First-principles data

gaseous LuI3 (name: lutetium triiodide) was studied in binary-encounter-Bethe (BEB) theory on G0W0 levels//ωB97X-D3(BJ) (remark: not checked against measurements), where its total electron-impact ionization cross section at 10 eV equals 0.0533 Å², its total electron-impact ionization cross section at 12 eV equals 2.35 Å², its total electron-impact ionization cross section at 15 eV equals 6.54 Å², its total electron-impact ionization cross section at 20 eV equals 11.6 Å², its total electron-impact ionization cross section at 30 eV equals 17.3 Å² and its total electron-impact ionization cross section at 50 eV equals 20.4 Å².
Within binary-encounter-Bethe (BEB) theory on G0W0 levels//ωB97X-D3(BJ), gaseous AlMe2(OSiMe3) (name: dimethyl(trimethylsiloxo)aluminium) (remark: not checked against measurements) is found to have a total electron-impact ionization cross section at 10 eV of 0.00343 Å², a total electron-impact ionization cross section at 12 eV of 0.623 Å², a total electron-impact ionization cross section at 15 eV of 3.06 Å², a total electron-impact ionization cross section at 20 eV of 8.93 Å², a total electron-impact ionization cross section at 30 eV of 17.0 Å² and a total electron-impact ionization cross section at 50 eV of 23.1 Å².
gaseous GeFI2 (name: fluorodiiodogermyl radical) was studied in binary-encounter-Bethe (BEB) theory on G0W0 levels//ωB97X-D3(BJ) (remark: not checked against measurements), where its total electron-impact ionization cross section at 10 eV equals 0.0942 Å², its total electron-impact ionization cross section at 12 eV equals 1.41 Å², its total electron-impact ionization cross section at 15 eV equals 4.00 Å², its total electron-impact ionization cross section at 20 eV equals 7.65 Å², its total electron-impact ionization cross section at 30 eV equals 12.0 Å² and its total electron-impact ionization cross section at 50 eV equals 14.7 Å².
Within binary-encounter-Bethe (BEB) theory on G0W0 levels//ωB97X-D3(BJ), gaseous Sb(SiMe3)Cl2 (name: dichloro(trimethylsilyl)antimony) (remark: not checked against measurements) is found to have a total electron-impact ionization cross section at 10 eV of 0.320 Å², a total electron-impact ionization cross section at 12 eV of 1.22 Å², a total electron-impact ionization cross section at 15 eV of 4.43 Å², a total electron-impact ionization cross section at 20 eV of 10.7 Å², a total electron-impact ionization cross section at 30 eV of 18.7 Å² and a total electron-impact ionization cross section at 50 eV of 24.4 Å².
gaseous SeH(NMe2) (name: (dimethylamido)hydridoselenium) was studied in binary-encounter-Bethe (BEB) theory on Hartree-Fock orbitals with an ωB97M-V threshold (remark: not checked against measurements), where its total electron-impact ionization cross section at 10 eV equals 0.313 Å² and its total electron-impact ionization cross section at 12 eV equals 1.06 Å².
gaseous SeH(OSiMe3) (name: hydrido(trimethylsiloxo)selenium) was studied in binary-encounter-Bethe (BEB) theory on G0W0 levels//ωB97X-D3(BJ) (remark: not checked against measurements), where its total electron-impact ionization cross section at 10 eV equals 0.221 Å², its total electron-impact ionization cross section at 12 eV equals 0.913 Å², its total electron-impact ionization cross section at 15 eV equals 2.84 Å², its total electron-impact ionization cross section at 20 eV equals 7.39 Å², its total electron-impact ionization cross section at 30 eV equals 13.6 Å² and its total electron-impact ionization cross section at 50 eV equals 18.3 Å².
gaseous RuMe(CO)2 (name: dicarbonyl(methyl)ruthenium) was studied in binary-encounter-Bethe (BEB) theory on Hartree-Fock orbitals with an ωB97M-V threshold (remark: not checked against measurements), where its total electron-impact ionization cross section at 10 eV equals 0.104 Å².
gaseous MoCl2(OEt) (name: dichloro(ethoxo)molybdenum) was studied in binary-encounter-Bethe (BEB) theory on G0W0 levels//ωB97X-D3(BJ) (remark: not checked against measurements), where its total electron-impact ionization cross section at 10 eV equals 0.224 Å², its total electron-impact ionization cross section at 12 eV equals 0.752 Å², its total electron-impact ionization cross section at 15 eV equals 3.14 Å², its total electron-impact ionization cross section at 20 eV equals 7.60 Å², its total electron-impact ionization cross section at 30 eV equals 13.7 Å² and its total electron-impact ionization cross section at 50 eV equals 18.6 Å².
Within binary-encounter-Bethe (BEB) theory on G0W0 levels//ωB97X-D3(BJ), gaseous RuS (name: ruthenium monosulfide) (remark: not checked against measurements) is found to have a total electron-impact ionization cross section at 10 eV of 0.787 Å², a total electron-impact ionization cross section at 12 eV of 2.11 Å², a total electron-impact ionization cross section at 15 eV of 4.14 Å², a total electron-impact ionization cross section at 20 eV of 6.63 Å², a total electron-impact ionization cross section at 30 eV of 9.54 Å² and a total electron-impact ionization cross section at 50 eV of 11.3 Å².
Within binary-encounter-Bethe (BEB) theory on G0W0 levels//ωB97X-D3(BJ), gaseous SbHF (name: fluorohydridoantimony) (remark: not checked against measurements) is found to have a total electron-impact ionization cross section at 10 eV of 0.160 Å², a total electron-impact ionization cross section at 12 eV of 0.527 Å², a total electron-impact ionization cross section at 15 eV of 1.25 Å², a total electron-impact ionization cross section at 20 eV of 2.60 Å², a total electron-impact ionization cross section at 30 eV of 4.41 Å² and a total electron-impact ionization cross section at 50 eV of 5.71 Å².
gaseous LiBr (name: lithium bromide) was studied in binary-encounter-Bethe (BEB) theory on G0W0 levels//ωB97X-D3(BJ) (remark: not checked against measurements), where its total electron-impact ionization cross section at 10 eV equals 0.346 Å², its total electron-impact ionization cross section at 12 eV equals 1.63 Å², its total electron-impact ionization cross section at 15 eV equals 3.28 Å², its total electron-impact ionization cross section at 20 eV equals 5.12 Å², its total electron-impact ionization cross section at 30 eV equals 6.95 Å² and its total electron-impact ionization cross section at 50 eV equals 7.71 Å².
gaseous RhF(NH2) (name: amidofluororhodium) was studied in binary-encounter-Bethe (BEB) theory on Hartree-Fock orbitals with an ωB97M-V threshold (remark: not checked against measurements; its ionization threshold is unsure; a ground state's spin is unsure), where its total electron-impact ionization cross section at 10 eV equals 0.0395 Å².
gaseous SiMe3(acac) (name: (acetylacetonato)trimethylsilane) was studied in binary-encounter-Bethe (BEB) theory on G0W0 levels//ωB97X-D3(BJ) (remark: not checked against measurements), where its total electron-impact ionization cross section at 10 eV equals 0.205 Å², its total electron-impact ionization cross section at 12 eV equals 0.859 Å², its total electron-impact ionization cross section at 15 eV equals 3.04 Å², its total electron-impact ionization cross section at 20 eV equals 9.32 Å², its total electron-impact ionization cross section at 30 eV equals 18.6 Å² and its total electron-impact ionization cross section at 50 eV equals 26.4 Å².
Within binary-encounter-Bethe (BEB) theory on G0W0 levels//ωB97X-D3(BJ), gaseous In(NCO)2 (name: bis(isocyanato)indium) (remark: not checked against measurements) is found to have a total electron-impact ionization cross section at 10 eV of 0.0515 Å², a total electron-impact ionization cross section at 12 eV of 0.404 Å², a total electron-impact ionization cross section at 15 eV of 1.50 Å², a total electron-impact ionization cross section at 20 eV of 3.96 Å², a total electron-impact ionization cross section at 30 eV of 7.87 Å² and a total electron-impact ionization cross section at 50 eV of 11.8 Å².
Within binary-encounter-Bethe (BEB) theory on G0W0 levels//ωB97X-D3(BJ), gaseous SeEtF (name: ethylfluoroselenium) (remark: not checked against measurements) is found to have a total electron-impact ionization cross section at 10 eV of 0.196 Å², a total electron-impact ionization cross section at 12 eV of 0.615 Å², a total electron-impact ionization cross section at 15 eV of 1.55 Å², a total electron-impact ionization cross section at 20 eV of 3.87 Å², a total electron-impact ionization cross section at 30 eV of 7.36 Å² and a total electron-impact ionization cross section at 50 eV of 10.3 Å².
gaseous SiF2(OEt) (name: ethoxodifluorosilicon) was studied in binary-encounter-Bethe (BEB) theory on G0W0 levels//ωB97X-D3(BJ) (remark: not checked against measurements), where its total electron-impact ionization cross section at 10 eV equals 0.0278 Å², its total electron-impact ionization cross section at 12 eV equals 0.169 Å², its total electron-impact ionization cross section at 15 eV equals 0.789 Å², its total electron-impact ionization cross section at 20 eV equals 2.88 Å², its total electron-impact ionization cross section at 30 eV equals 6.72 Å² and its total electron-impact ionization cross section at 50 eV equals 10.4 Å².
gaseous SnCl2(OH) (name: dichloro(hydroxo)tin) was studied in binary-encounter-Bethe (BEB) theory on G0W0 levels//ωB97X-D3(BJ) (remark: not checked against measurements), where its total electron-impact ionization cross section at 10 eV equals 0.0231 Å², its total electron-impact ionization cross section at 12 eV equals 0.201 Å², its total electron-impact ionization cross section at 15 eV equals 1.85 Å², its total electron-impact ionization cross section at 20 eV equals 4.85 Å², its total electron-impact ionization cross section at 30 eV equals 8.81 Å² and its total electron-impact ionization cross section at 50 eV equals 11.9 Å².
Within binary-encounter-Bethe (BEB) theory on Hartree-Fock orbitals with an ωB97M-V threshold, gaseous AlH3(PMe3) (name: trihydrido(trimethylphosphine)aluminium) (remark: not checked against measurements) is found to have a total electron-impact ionization cross section at 10 eV of 0.0642 Å², a total electron-impact ionization cross section at 12 eV of 1.05 Å², a total electron-impact ionization cross section at 15 eV of 2.82 Å² and a total electron-impact ionization cross section at 20 eV of 6.62 Å².
Within binary-encounter-Bethe (BEB) theory on G0W0 levels//ωB97X-D3(BJ), gaseous Cu(hfac)(vtms) (name: (hexafluoroacetylacetonato)(vinyltrimethylsilane)copper) (remark: not checked against measurements) is found to have a total electron-impact ionization cross section at 10 eV of 0.118 Å², a total electron-impact ionization cross section at 12 eV of 0.824 Å², a total electron-impact ionization cross section at 15 eV of 2.86 Å², a total electron-impact ionization cross section at 20 eV of 9.30 Å², a total electron-impact ionization cross section at 30 eV of 21.0 Å² and a total electron-impact ionization cross section at 50 eV of 32.7 Å².
gaseous GeHBr2 (name: dibromogermyl radical) was studied in binary-encounter-Bethe (BEB) theory on G0W0 levels//ωB97X-D3(BJ) (remark: not checked against measurements), where its total electron-impact ionization cross section at 10 eV equals 0.105 Å², its total electron-impact ionization cross section at 12 eV equals 0.780 Å², its total electron-impact ionization cross section at 15 eV equals 3.05 Å², its total electron-impact ionization cross section at 20 eV equals 6.37 Å², its total electron-impact ionization cross section at 30 eV equals 10.3 Å² and its total electron-impact ionization cross section at 50 eV equals 12.6 Å².
Within binary-encounter-Bethe (BEB) theory on G0W0 levels//ωB97X-D3(BJ), gaseous SnMe3(OiPr) (name: isopropoxotrimethyltin) (remark: not checked against measurements) is found to have a total electron-impact ionization cross section at 10 eV of 0.0850 Å², a total electron-impact ionization cross section at 12 eV of 0.881 Å², a total electron-impact ionization cross section at 15 eV of 3.20 Å², a total electron-impact ionization cross section at 20 eV of 8.98 Å², a total electron-impact ionization cross section at 30 eV of 17.1 Å² and a total electron-impact ionization cross section at 50 eV of 23.4 Å².
Within binary-encounter-Bethe (BEB) theory on Hartree-Fock orbitals with an ωB97M-V threshold, gaseous SeMe(NEt2) (name: (diethylamido)(methyl)selenium) (remark: not checked against measurements) is found to have a total electron-impact ionization cross section at 10 eV of 0.554 Å², a total electron-impact ionization cross section at 12 eV of 1.39 Å², a total electron-impact ionization cross section at 15 eV of 3.19 Å², a total electron-impact ionization cross section at 20 eV of 7.47 Å², a total electron-impact ionization cross section at 30 eV of 13.8 Å² and a total electron-impact ionization cross section at 50 eV of 19.0 Å².
gaseous FeI2(CO) (name: carbonyldiiodoiron) was studied in binary-encounter-Bethe (BEB) theory on G0W0 levels//ωB97X-D3(BJ) (remark: not checked against measurements), where its total electron-impact ionization cross section at 10 eV equals 0.205 Å², its total electron-impact ionization cross section at 12 eV equals 2.04 Å², its total electron-impact ionization cross section at 15 eV equals 4.92 Å², its total electron-impact ionization cross section at 20 eV equals 8.64 Å², its total electron-impact ionization cross section at 30 eV equals 13.5 Å² and its total electron-impact ionization cross section at 50 eV equals 16.7 Å².
gaseous AlCl2(NHMe) (name: dichloro(methylamido)aluminium) was studied in binary-encounter-Bethe (BEB) theory on G0W0 levels//ωB97X-D3(BJ) (remark: not checked against measurements), where its total electron-impact ionization cross section at 10 eV equals 0.0236 Å², its total electron-impact ionization cross section at 12 eV equals 0.281 Å², its total electron-impact ionization cross section at 15 eV equals 1.94 Å², its total electron-impact ionization cross section at 20 eV equals 5.54 Å², its total electron-impact ionization cross section at 30 eV equals 10.4 Å² and its total electron-impact ionization cross section at 50 eV equals 14.2 Å².